| Formula | Symmetry | Case | Functional | Remark | E_surf [J m-2] |
|---|---|---|---|---|---|
| WAl5GaBa4O16 (101) | I-4m2, tetragonal | - | r²SCAN | may be polar | 1.1 |
| In3S4 (310) | Cmmm, orthorhombic | - | r²SCAN | - | 0.2 |
| ZnCu2Y (10-13) | P6_3/mmc, hexagonal | - | r²SCAN | - | 1.3 |
| NaBeP | P63/mmc | (0001) surface | r2SCAN+rVV10 | - | 0.8 |
| glaserite-type K1.5Na0.5MoO4 (10-10) | P-3m1, trigonal | - | r2SCAN+rVV10 | - | 0.5 |
| Sn6TiO8 (110) | F-43m, cubic | - | r²SCAN | - | 0.3 |
| ZnCd2Cu4 (10-11) | R-3, rhombohedral | - | r²SCAN | - | 1.2 |
| YAg2Zn2GaTe2O12 | I41/acd | (100) surface | r²SCAN | may be polar | 1.1 |